DFT results

As2Se3 (space group R-3m), +2.4% (0001) biaxial strain by HSE06+D3 → lattice parameter a 3.832 Å, cell length c 27.53 Å, density ρ 5.502 g cm⁻³, mean nearest-neighbour (NN) spacing 2.658 Å, minimum first-shell distance around Se 2.623 Å, d_max from Se to its first coordination shell 2.797 Å; vs lab value: unstrained As2Se3 (amorphous, glass): density = 4.64 g/cm³
Mn4GaC (manganese gallium carbide) (space group I422) by r2SCAN meta-GGA (remark: not the ground state; doubtful) → lowest ω_opt(Γ) (< 0 if imaginary) -101.1 cm⁻¹
Ca6SnO8 (space group Fm-3m) by HSE06 hybrid DFT → theoretical energy gap 4.90 eV
Hf5Ga2C3 (hafnium gallium carbide) (space group R-3m), at a pressure of 8 GPa by HSE06 hybrid DFT → V/N 14.9 Å³/atom
HgSe (mercury selenide) (space group Pnma), -2.25% (100) biaxial strain, out-of-plane dimension fixed by rVV10 → energy difference ΔE with respect to the unstrained lattice 6.993 meV per atom, mean in-plane stress σ∥ (positive = tensile) -1.812 GPa
rutile SnO2, +3.6% (110) biaxial strain by rigid-ion Morse (force field) → energy difference ΔE with respect to the unstrained lattice 44.77 meV per atom, mean in-plane stress σ∥ (positive = tensile) 15.43 GPa
ScInAu2O6 (scandium indium gold oxide) (space group P2/m) by r2SCAN meta-GGA → theoretical energy gap 0.89 eV
IrCuAl4 intermetallic (space group R-3m) by DFT (PBEsol) → electron-phonon resistivity at 300 K 8.7 μΩ cm